Relaxed structures from a DFT study of Ga on Si's site near the interface of SiO2 on the polar faces of Al0.25Ga0.75N

They can include metastable forms and reference structures, such as a clean host or a free molecule. Learned potentials proposed many of the starting structures, and made any amorphous part.

A periodic cell (Al20Ga60H6N75O73Si32, charge +1), relaxed in r2SCAN:
266
Lattice="11.4786 0 0 -0.4415 11.4701 0 0.8757 -0.6175 24.9292" pbc="T T T"
N 8.334 7.122 0.451
N 9.287 4.063 0.644
N 6.127 4.785 0.725
N 3.176 5.588 0.745
N 0.043 6.333 0.689
N 5.268 7.835 0.662
N 2.198 8.667 0.695
N 4.476 10.956 0.681
N 1.787 0.243 0.779
N 0.935 3.261 0.817
N 10.664 9.468 0.8
N 7.613 10.242 0.825
N 10.275 1.032 0.892
N 7.115 1.798 0.854
N 4.032 2.562 0.985
Ga 7.921 5.32 1.229
Ga 10.181 7.61 1.207
Ga 11.047 4.583 1.317
Ga 7.075 8.424 1.316
Ga 3.959 9.169 1.337
Ga 6.666 0.006 1.413
Ga 3.599 0.733 1.395
Al 0.505 1.515 1.414
Ga 8.915 2.298 1.381
Al 4.904 6.061 1.383
Ga 1.784 6.883 1.36
Al 0.955 9.922 1.356
Al 9.36 10.749 1.376
Ga 5.808 3.069 1.51
Ga 2.678 3.843 1.455
N 7.937 5.362 3.217
N 10.174 7.63 3.191
N 0.993 9.898 3.246
N 6.669 0.006 3.333
N 3.616 0.754 3.329
N 0.541 1.539 3.284
N 8.879 2.313 3.322
N 11.075 4.588 3.263
N 4.909 6.127 3.279
N 1.867 6.896 3.317
N 7.05 8.396 3.253
N 4.019 9.132 3.294
N 9.336 10.699 3.261
N 5.815 3.117 3.415
N 2.714 3.896 3.375
Ga 1.838 0.236 3.924
Ga 10.23 1.027 3.904
Ga 0.93 3.334 3.944
Ga 9.298 4.119 3.911
Al 6.229 4.889 3.927
Al 3.17 5.645 3.939
Ga 0.052 6.379 3.891
Ga 8.418 7.133 3.884
Al 5.333 7.889 3.906
Al 2.278 8.659 3.918
Ga 10.665 9.412 3.866
Ga 7.569 10.186 3.922
Ga 7.125 1.796 3.982
Ga 4.031 2.564 3.973
Ga 4.477 10.93 3.971
N 10.236 1.035 5.839
N 6.247 4.896 5.819
N 3.159 5.669 5.831
N 8.439 7.169 5.834
N 5.334 7.942 5.804
N 2.321 8.656 5.83
N 10.683 9.436 5.806
N 1.853 0.263 5.853
N 7.114 1.766 5.909
N 4.037 2.569 5.903
N 0.913 3.364 5.873
N 9.362 4.137 5.855
N 0.098 6.371 5.856
N 7.542 10.233 5.871
N 4.517 10.931 5.919
Al 1.849 6.898 6.434
Al 6.692 0.015 6.496
Ga 3.619 0.767 6.507
Ga 0.524 1.55 6.478
Ga 8.907 2.325 6.458
Ga 5.823 3.114 6.506
Ga 2.701 3.878 6.476
Al 11.101 4.617 6.457
Ga 8.006 5.387 6.517
Ga 4.935 6.163 6.532
Ga 10.217 7.667 6.46
Ga 7.1 8.43 6.507
Al 4.059 9.171 6.476
Ga 0.968 9.942 6.464
Ga 9.35 10.71 6.451
N 11.119 4.6 8.337
N 1.87 6.888 8.329
N 6.701 0.047 8.386
N 0.575 1.518 8.412
N 8.916 2.328 8.374
N 2.752 3.851 8.409
N 10.208 7.71 8.398
N 4.107 9.161 8.386
N 0.997 10.011 8.419
N 9.374 10.711 8.382
N 3.606 0.82 8.462
N 5.803 3.166 8.455
N 7.98 5.382 8.465
N 4.998 6.18 8.52
N 7.07 8.422 8.464
Ga 11.533 6.403 8.934
Ga 2.31 8.681 8.943
Al 1.869 0.291 9.018
Ga 10.239 1.044 8.984
Ga 7.152 1.853 9.038
Al 4.061 2.618 8.968
Ga 0.971 3.331 9.044
Ga 9.357 4.107 9.035
Ga 7.599 10.223 9.01
Ga 4.511 10.968 9.026
Al 6.273 4.891 9.147
Ga 3.21 5.619 9.062
Ga 8.452 7.181 9.106
Ga 10.706 9.473 9.076
Al 5.365 7.948 9.166
N 4.048 2.655 10.818
N 11.571 6.445 10.84
N 1.9 0.31 10.949
N 10.252 1.076 10.887
N 2.303 8.616 10.888
N 7.644 10.255 10.921
N 7.219 1.876 10.976
N 0.958 3.262 10.984
N 9.393 4.061 10.952
N 8.483 7.21 11.038
N 4.489 10.966 11.027
N 6.298 4.892 11.092
N 3.158 5.66 11.056
N 5.301 8.043 11.15
N 10.766 9.533 11.067
Al 1.809 6.878 11.235
Ga 3.687 0.897 11.356
Ga 6.75 0.083 11.528
Al 0.507 1.5 11.54
Ga 11.166 4.633 11.519
Ga 9.389 10.793 11.544
Al 8.981 2.325 11.58
Ga 5.8 3.059 11.616
Ga 1.112 9.986 11.577
Ga 2.708 3.826 11.706
Ga 8.139 5.382 11.689
Ga 10.275 7.694 11.731
Ga 7.18 8.508 11.696
Al 3.89 9.279 11.678
Ga 4.958 6.173 11.787
O 2.641 9.773 13.109
O 11.748 0.962 13.175
O 5.201 2.218 13.158
H 2.752 3.687 13.225
O 11.516 5.202 13.215
H 10.536 7.847 13.232
O 7.003 -0.051 13.29
O 9.33 2.136 13.27
O 8.827 5.403 13.365
O 7.58 8.921 13.443
O 5.12 6.029 13.602
O 9.151 11.05 13.752
Si 10.349 1.114 13.977
Si 7.575 10.418 14.024
Si 10.222 5.336 14.163
O 3.587 7.872 14.536
Si 5.389 2.519 14.73
Si 3.13 9.406 14.666
O 6.584 3.635 14.835
O 4.418 10.356 14.788
Si 4.316 6.469 14.924
O 10.277 4.058 15.142
O 3.086 5.434 15.21
O 10.308 6.624 15.183
O 3.968 2.973 15.378
O 10.749 1.549 15.49
O 7.008 10.518 15.544
O 5.858 1.227 15.577
O 1.32 3.336 15.609
Si 5.937 -0.367 15.736
Si 11.231 3.058 15.945
Si 2.795 3.974 15.86
O 7.962 5.744 15.948
O 2.12 9.535 15.922
Si 7.32 4.238 16.137
O 5.239 6.692 16.275
Si 9.169 6.816 16.297
O 8.874 8.424 16.487
O 11.178 9.741 16.704
O 8.329 3.157 16.79
O 6.121 4.43 17.23
O 5.008 10.732 17.228
Si 1.204 9.476 17.267
Si 9.698 9.535 17.348
O 2.858 4.202 17.45
O 10.856 3.285 17.517
Si 5.769 5.952 17.648
O 8.873 10.923 17.558
O 9.674 6.38 17.777
Si 9.325 3.171 18.076
O 1.281 8.061 18.117
O 1.665 10.651 18.304
O 7.094 6.479 18.474
Si 5.608 -0.051 18.659
O 4.537 5.922 18.688
O 4.663 1.265 18.797
Si 3.286 4.905 18.814
Si 8.736 0.275 18.852
O 7.138 0.355 18.9
O 9.27 1.783 18.88
Si 8.596 5.964 18.916
O 10.041 9.071 18.872
O 8.797 4.356 19.067
O 2.078 5.797 19.409
Si 1.507 7.286 19.544
O 2.21 1.452 19.706
O 4.767 10.253 19.717
Si 1.876 -0.141 19.762
Si 3.718 2.074 19.845
O 3.664 3.671 19.777
O 2.679 8.38 20.071
O 9.268 -0.484 20.194
Si 10.102 10 20.206
O 8.99 6.679 20.301
O 11.436 10.926 20.275
O 11.654 7.097 20.444
O 2.504 10.854 20.902
Si 3.894 10.081 21.04
Si 10.213 7.301 21.15
O 4.449 1.844 21.275
O 3.56 8.427 21.278
O 10.039 8.896 21.377
O 5.337 -0.492 22.145
Si 5.072 1.172 22.549
O 10 6.574 22.624
O 1.431 7.167 23.07
O 5.604 8.539 23.15
O 6.388 1.762 23.243
O 11.315 4.237 23.217
O 1.425 0.349 23.338
O 10.157 1.818 23.343
O 8.649 3.982 23.33
O 5.223 4.054 23.276
O 7.199 6.181 23.345
O 2.6 4.494 23.396
O 2.904 9.825 23.403
O 4.432 6.488 23.524
O 8.34 8.283 23.515
O 7.447 10.781 23.508
Ga 1.06 5.49 23.633
Ga 2.893 7.996 23.638
O 10.074 10.263 23.638
O 3.915 0.904 23.668
Ga 6.912 3.583 23.717
Si 8.762 6.723 23.655
Ga 5.734 10.243 23.711
Si 10.096 3.367 23.752
Si 5.948 7.142 23.831
Si 2.765 -0.24 23.941
Ga 11.189 0.455 23.856
Si 4.037 4.899 23.893
Si 8.603 9.792 23.986
H 1.886 2.701 24.725
H 11.514 8.903 24.704
H 7.937 1.135 24.76
H 4.927 1.96 24.899

A periodic cell (Al20Ga60H6N75O73Si32, charge +1), relaxed in r2SCAN:
266
Lattice="11.4786 0 0 -0.4415 11.4701 0 0.8757 -0.6175 24.9292" pbc="T T T"
N 8.4 7.107 0.476
N 9.306 4.07 0.687
N 0.077 6.347 0.71
N 5.33 7.842 0.737
N 4.522 10.98 0.679
N 1.796 0.291 0.809
N 0.956 3.293 0.845
N 6.148 4.8 0.762
N 3.201 5.61 0.773
N 10.679 9.481 0.821
N 7.67 10.251 0.826
N 10.289 1.045 0.921
N 7.139 1.815 0.876
N 4.052 2.587 0.984
N 2.256 8.7 1.01
Ga 10.217 7.628 1.214
Ga 11.066 4.598 1.33
Ga 7.942 5.33 1.253
Ga 7.137 8.431 1.32
Al 0.959 9.975 1.31
Ga 6.717 0.015 1.409
Ga 3.622 0.753 1.363
Al 0.52 1.549 1.429
Ga 8.934 2.306 1.408
Al 4.931 6.08 1.413
Ga 1.819 6.884 1.353
Ga 4.053 9.2 1.357
Al 9.395 10.764 1.403
Ga 5.828 3.08 1.523
Ga 2.702 3.867 1.458
N 7.963 5.376 3.247
N 10.206 7.645 3.211
N 6.705 0.02 3.339
N 3.645 0.774 3.322
N 0.561 1.564 3.305
N 11.098 4.609 3.285
N 4.936 6.141 3.312
N 7.093 8.412 3.271
N 4.068 9.16 3.339
N 1.009 9.928 3.259
N 9.366 10.715 3.29
N 8.906 2.329 3.351
N 5.84 3.128 3.432
N 2.739 3.911 3.388
N 1.889 6.906 3.35
Ga 1.869 0.264 3.917
Ga 10.257 1.044 3.919
Ga 9.321 4.134 3.925
Al 6.255 4.901 3.939
Ga 0.073 6.396 3.902
Ga 8.449 7.148 3.896
Al 5.375 7.903 3.918
Al 2.307 8.687 3.895
Ga 10.692 9.426 3.873
Ga 7.597 10.199 3.933
Ga 7.15 1.808 3.99
Ga 4.054 2.577 3.972
Ga 0.957 3.354 3.952
Al 3.202 5.655 3.951
Ga 4.51 10.963 3.975
N 6.272 4.911 5.833
N 3.181 5.688 5.847
N 5.365 7.959 5.82
N 2.346 8.676 5.833
N 10.713 9.452 5.824
N 1.879 0.28 5.858
N 10.262 1.05 5.86
N 7.139 1.78 5.921
N 4.059 2.586 5.909
N 0.936 3.381 5.887
N 9.387 4.153 5.874
N 0.123 6.388 5.874
N 8.469 7.186 5.854
N 7.569 10.25 5.889
N 4.544 10.953 5.929
Al 1.874 6.922 6.436
Al 6.717 0.032 6.506
Ga 3.643 0.784 6.509
Ga 0.551 1.566 6.485
Ga 8.93 2.339 6.466
Ga 5.845 3.127 6.505
Ga 2.723 3.893 6.475
Al 11.125 4.633 6.465
Ga 8.03 5.402 6.522
Ga 4.961 6.181 6.534
Ga 10.245 7.684 6.469
Ga 7.127 8.449 6.514
Al 4.084 9.192 6.475
Ga 1 9.963 6.472
Ga 9.376 10.726 6.46
N 1.888 6.914 8.34
N 6.722 0.063 8.398
N 0.6 1.535 8.425
N 8.938 2.343 8.386
N 2.768 3.871 8.411
N 11.14 4.624 8.351
N 10.236 7.731 8.416
N 4.129 9.182 8.392
N 1.023 10.037 8.436
N 9.401 10.725 8.398
N 3.627 0.839 8.463
N 5.822 3.182 8.456
N 8 5.401 8.474
N 5.017 6.199 8.524
N 7.093 8.44 8.475
Ga 0.08 6.422 8.945
Al 1.901 0.317 9.045
Ga 10.264 1.06 8.991
Ga 7.168 1.869 9.039
Al 4.079 2.634 8.96
Ga 0.992 3.349 9.045
Ga 9.376 4.123 9.035
Ga 2.336 8.707 8.956
Ga 7.622 10.241 9.017
Ga 4.526 10.992 9.038
Al 6.288 4.905 9.139
Ga 3.228 5.639 9.056
Ga 8.473 7.2 9.102
Ga 10.737 9.496 9.093
Al 5.384 7.967 9.168
N 4.054 2.687 10.803
N 10.27 1.093 10.894
N 11.59 6.473 10.863
N 2.326 8.642 10.902
N 7.667 10.271 10.929
N 1.933 0.348 10.98
N 7.226 1.893 10.981
N 0.963 3.287 10.989
N 9.407 4.076 10.953
N 3.169 5.679 11.047
N 8.504 7.23 11.037
N 4.505 10.991 11.036
N 6.307 4.902 11.083
N 10.796 9.556 11.095
Al 1.835 6.909 11.245
N 5.319 8.056 11.156
Ga 3.73 0.942 11.433
Ga 6.766 0.095 11.528
Ga 11.174 4.651 11.528
Al 0.522 1.521 11.559
Al 8.989 2.338 11.577
Ga 5.801 3.07 11.61
Ga 1.15 10.023 11.615
Ga 9.406 10.812 11.567
Ga 2.721 3.85 11.683
Ga 8.138 5.395 11.665
Ga 10.287 7.715 11.734
Ga 7.194 8.524 11.696
Al 3.914 9.303 11.685
Ga 4.966 6.183 11.777
O 5.115 2.146 13.107
O 2.631 9.85 13.11
O 11.736 0.993 13.195
H 2.729 3.698 13.205
O 11.476 5.225 13.23
O 6.992 -0.062 13.29
O 9.302 2.13 13.266
O 8.79 5.425 13.347
H 10.509 7.87 13.252
O 7.585 8.919 13.448
O 5.076 5.932 13.582
O 9.149 11.049 13.735
Si 10.326 1.121 13.984
Si 7.573 10.418 14.027
Si 10.169 5.336 14.167
O 3.49 7.792 14.323
Si 3.111 9.334 14.631
Si 5.305 2.46 14.691
O 6.534 3.544 14.776
Si 4.21 6.417 14.849
O 4.463 10.181 14.806
O 10.198 4.028 15.096
O 2.982 5.392 15.154
O 10.239 6.599 15.211
O 3.889 2.948 15.325
O 5.735 1.153 15.522
O 10.678 1.541 15.509
O 7.018 10.534 15.547
O 1.235 3.306 15.563
Si 5.476 11.043 15.733
Si 2.709 3.938 15.83
Si 11.153 3.06 15.942
O 7.863 5.725 15.876
O 2.134 9.389 15.905
Si 7.226 4.214 16.081
O 5.075 6.702 16.219
Si 9.058 6.799 16.291
O 8.833 8.422 16.463
O 11.19 9.672 16.615
O 8.237 3.167 16.792
O 5.969 4.411 17.102
Si 1.179 9.304 17.231
O 5.014 10.719 17.234
Si 9.724 9.507 17.3
O 2.742 4.161 17.415
O 10.767 3.362 17.494
O 8.958 10.923 17.517
Si 5.594 5.915 17.572
O 9.485 6.355 17.785
O 1.157 7.848 17.986
Si 9.245 3.191 18.076
O 1.692 10.427 18.302
O 6.912 6.446 18.372
O 4.395 5.854 18.636
Si 5.711 -0.085 18.663
O 7.242 0.333 18.835
Si 8.839 0.256 18.83
Si 3.147 4.839 18.807
O 10.107 9.034 18.81
O 4.763 1.215 18.884
O 9.309 1.789 18.859
Si 8.379 5.944 18.904
O 8.648 4.34 19.074
O 1.967 5.741 19.421
Si 1.116 7.118 19.476
O 2.268 1.264 19.673
O 3.564 3.578 19.728
O 4.99 10.173 19.7
Si 1.983 -0.342 19.762
Si 3.72 1.988 19.871
O 11.173 6.591 20.095
Si 10.192 9.898 20.187
O 8.954 10.947 20.153
O 8.599 6.71 20.302
O 11.547 10.786 20.341
O 1.586 8.239 20.523
O 2.7 10.707 20.838
Si 9.982 7.12 21.04
Si 4.153 10.009 21.041
O 4.397 1.838 21.343
O 10.083 8.727 21.293
O 3.979 8.562 21.64
O 5.466 -0.462 22.155
Ga 2.254 8.332 22.24
O 9.904 6.382 22.512
Si 5.101 1.156 22.579
O 1.214 7.191 23.157
O 6.408 1.764 23.279
O 5.204 3.984 23.332
O 11.362 4.179 23.285
O 6.002 8.571 23.25
O 1.45 0.699 23.448
O 10.086 1.815 23.393
O 8.661 3.994 23.382
O 2.649 4.588 23.383
O 7.262 6.171 23.437
O 8.594 8.266 23.53
O 2.261 9.743 23.492
O 7.588 10.82 23.525
Ga 1.081 5.475 23.645
O 4.575 6.484 23.571
O 10.189 10.284 23.603
O 3.987 0.74 23.703
Ga 6.919 3.603 23.742
Si 8.821 6.681 23.669
Ga 5.869 10.273 23.71
Si 10.096 3.363 23.797
Ga 11.193 0.504 23.868
Si 4.092 4.966 23.9
Si 6.011 7.146 23.89
Si 2.665 -0.202 23.954
Si 8.72 9.789 23.976
H 1.885 2.691 24.75
H 11.558 8.91 24.723
H 7.983 1.158 24.78
H 4.968 2.01 24.9

A periodic cell (Al20Ga60H6N75O73Si32, charge +1), relaxed in r2SCAN:
266
Lattice="11.4786 0 0 -0.4415 11.4701 0 0.8757 -0.6175 24.9292" pbc="T T T"
N 8.494 7.165 0.473
N 9.407 4.128 0.682
N 3.326 5.679 0.743
N 0.175 6.406 0.708
N 5.436 7.887 0.741
N 2.367 8.721 0.662
N 6.255 4.853 0.752
N 10.747 9.523 0.832
N 7.78 10.337 0.806
N 1.936 0.443 0.907
N 10.414 1.111 0.925
N 7.235 1.86 0.854
N 1.049 3.373 0.862
N 4.146 2.644 0.958
N 4.599 11.007 1.027
Al 1.087 10.035 1.127
Ga 8.043 5.385 1.249
Ga 10.314 7.681 1.226
Ga 11.161 4.668 1.34
Ga 1.926 6.974 1.338
Ga 7.235 8.504 1.311
Ga 6.814 0.061 1.386
Ga 3.728 0.838 1.445
Ga 9.035 2.358 1.389
Ga 2.806 3.94 1.433
Al 5.04 6.126 1.411
Ga 4.089 9.209 1.353
Al 9.51 10.832 1.416
Al 0.623 1.637 1.476
Ga 5.922 3.131 1.503
N 8.045 5.429 3.244
N 10.286 7.694 3.215
N 1.105 9.97 3.184
N 0.632 1.625 3.343
N 8.981 2.381 3.341
N 11.177 4.663 3.292
N 5.021 6.188 3.307
N 1.971 6.964 3.318
N 7.175 8.468 3.263
N 4.124 9.184 3.348
N 9.45 10.772 3.297
N 6.798 0.069 3.355
N 3.723 0.846 3.403
N 5.919 3.18 3.42
N 2.823 3.973 3.373
Ga 10.805 9.483 3.843
Ga 1.927 0.283 3.898
Ga 10.329 1.1 3.929
Ga 9.401 4.186 3.923
Al 6.336 4.951 3.934
Al 3.272 5.721 3.94
Ga 0.162 6.452 3.896
Ga 8.533 7.201 3.895
Al 5.453 7.948 3.911
Al 2.36 8.736 3.897
Ga 7.691 10.244 3.936
Ga 7.228 1.864 3.985
Ga 4.133 2.654 3.988
Ga 1.042 3.414 3.957
Ga 4.589 10.995 3.962
N 6.337 4.952 5.831
N 3.243 5.736 5.84
N 5.432 8.001 5.816
N 2.402 8.72 5.837
N 10.779 9.495 5.811
N 1.939 0.321 5.854
N 10.323 1.094 5.87
N 7.2 1.823 5.922
N 4.124 2.638 5.924
N 1 3.429 5.892
N 9.448 4.195 5.877
N 0.185 6.432 5.872
N 8.531 7.228 5.856
N 7.635 10.29 5.894
N 4.61 10.991 5.925
Al 1.929 6.963 6.434
Al 6.777 0.07 6.504
Ga 3.703 0.822 6.497
Ga 0.618 1.608 6.483
Ga 8.993 2.381 6.467
Ga 5.911 3.172 6.51
Ga 2.781 3.946 6.477
Al 11.186 4.68 6.465
Ga 8.091 5.446 6.525
Ga 5.021 6.222 6.526
Ga 10.31 7.73 6.466
Ga 7.19 8.486 6.518
Al 4.145 9.232 6.467
Ga 1.055 10.009 6.472
Ga 9.446 10.762 6.458
N 1.931 6.946 8.339
N 6.77 0.094 8.4
N 0.651 1.566 8.43
N 8.983 2.371 8.387
N 2.81 3.907 8.411
N 11.186 4.655 8.352
N 10.281 7.761 8.421
N 4.182 9.217 8.384
N 1.067 10.08 8.44
N 9.446 10.753 8.401
N 3.675 0.873 8.452
N 5.872 3.214 8.462
N 8.041 5.433 8.481
N 5.065 6.232 8.518
N 7.141 8.469 8.484
Al 4.119 2.663 8.947
Ga 0.122 6.451 8.95
Ga 2.384 8.746 8.932
Ga 10.313 1.088 8.99
Ga 7.215 1.896 9.039
Ga 1.032 3.378 9.048
Ga 9.42 4.154 9.03
Ga 3.277 5.674 9.046
Ga 7.667 10.27 9.023
Ga 4.565 11.029 9.041
Al 1.959 0.356 9.065
Al 6.325 4.942 9.149
Ga 8.521 7.226 9.114
Ga 10.784 9.524 9.096
Al 5.425 7.996 9.168
N 4.08 2.727 10.784
N 10.299 1.109 10.894
N 9.434 4.095 10.942
N 0.15 6.485 10.879
N 2.362 8.677 10.864
N 7.697 10.283 10.94
N 1.989 0.384 11.01
N 7.256 1.91 10.986
N 0.989 3.301 10.998
N 3.201 5.713 11.033
N 4.533 11.019 11.032
N 6.314 4.929 11.108
N 8.535 7.24 11.062
N 10.831 9.572 11.105
Al 1.875 6.948 11.202
N 5.344 8.073 11.161
Ga 6.793 0.108 11.534
Ga 3.8 0.998 11.517
Ga 11.197 4.665 11.533
Al 0.55 1.527 11.579
Al 9.02 2.36 11.575
Ga 5.821 3.08 11.581
Ga 1.189 10.047 11.616
Ga 9.433 10.826 11.572
Ga 2.748 3.886 11.654
Ga 8.155 5.396 11.67
Ga 10.33 7.731 11.739
Ga 7.214 8.537 11.71
Al 3.941 9.332 11.662
Ga 4.97 6.211 11.818
O 5.061 1.995 13.02
O 2.607 9.776 13.093
O 11.71 0.935 13.194
H 2.773 3.777 13.18
O 6.956 -0.051 13.302
O 9.316 2.131 13.266
O 11.395 5.142 13.268
H 10.514 7.85 13.268
O 8.7 5.245 13.38
O 7.523 8.916 13.476
O 4.959 6.035 13.642
O 9.084 11.033 13.772
Si 10.297 1.078 13.984
Si 7.493 10.412 14.067
Si 10.09 5.238 14.196
Si 5.196 2.331 14.621
O 3.259 7.733 14.584
O 6.372 3.472 14.729
Si 2.98 9.315 14.659
O 4.376 10.099 14.8
Si 4.106 6.388 14.966
O 3.723 2.769 15.126
O 10.154 4.016 15.239
O 10.091 6.57 15.158
O 2.957 5.269 15.265
O 5.632 1.078 15.516
O 10.629 1.469 15.513
O 6.871 10.481 15.575
O 1.147 3.252 15.706
Si 2.678 3.776 15.841
O 1.897 9.592 15.819
Si 5.323 10.97 15.787
O 7.732 5.629 15.859
Si 11.062 2.964 16.033
Si 7.101 4.116 16.04
O 5.002 6.633 16.334
Si 8.927 6.698 16.264
O 8.619 8.297 16.474
O 10.911 9.665 16.57
O 8.11 3.047 16.72
O 5.893 4.312 17.108
Si 0.944 9.421 17.137
O 4.693 10.685 17.234
Si 9.473 9.422 17.291
O 2.983 3.783 17.407
O 10.596 3.077 17.59
O 8.648 10.797 17.555
Si 5.547 5.798 17.653
O 9.434 6.208 17.724
O 1.037 7.955 17.863
Si 9.032 2.992 18.066
O 1.351 10.571 18.225
O 6.883 6.315 18.467
O 4.359 5.656 18.729
Si 5.277 -0.352 18.784
Si 3.094 4.637 18.756
O 9.865 8.943 18.795
O 6.845 -0.068 18.944
Si 8.424 0.056 18.86
O 8.834 1.607 18.86
O 1.782 5.567 18.93
Si 8.39 5.808 18.901
O 4.468 1.02 19.118
O 8.539 4.195 19.051
Si 1.334 7.092 19.233
O 4.339 9.818 19.613
Si 1.598 -0.337 19.75
O 2.038 1.208 19.943
O 3.324 3.488 19.861
O 2.552 7.845 19.969
Si 3.508 1.903 20.104
Si 9.886 9.862 20.138
O 11.518 6.921 20.217
O 8.524 10.739 20.194
O 11.086 10.935 20.164
O 8.85 6.534 20.264
Si 3.227 9.17 20.608
O 2.052 10.28 20.785
Si 10.147 7.144 21.028
O 9.969 8.743 21.285
O 5.918 -0.043 21.627
O 4.19 1.891 21.578
O 3.873 8.833 22.028
Si 5.249 1.139 22.519
O 10.061 6.454 22.527
Ga 6.328 10.233 22.56
O 1.51 7.177 23.088
O 5.415 4.268 23.218
O 6.409 1.921 23.335
O 11.48 4.229 23.269
O 10.252 1.859 23.402
O 8.782 4.048 23.372
O 2.79 4.612 23.392
O 7.373 6.299 23.392
O 6.059 8.742 23.433
O 7.798 10.852 23.361
O 1.687 0.818 23.49
Ga 2.977 8.167 23.484
O 8.716 8.337 23.541
Ga 1.208 5.505 23.647
O 4.638 6.646 23.557
O 10.37 10.349 23.628
O 4.32 0.345 23.65
Ga 7.029 3.675 23.729
Si 8.951 6.749 23.665
Si 10.218 3.414 23.793
Ga 11.405 0.572 23.871
Si 4.221 5.055 23.877
Si 6.135 7.243 23.913
O 2.055 9.751 23.928
Si 8.894 9.858 23.972
Si 2.828 -0.156 24.055
H 11.585 8.976 24.737
H 8.055 1.212 24.758
H 1.965 2.741 24.766
H 5.116 2.002 24.87
